Computed values

GGA-PBEsol run on Hf2MnRh [P4/mmm] (remark: without LO-TO splitting) finished: top zone-centre optical mode = 239 1/cm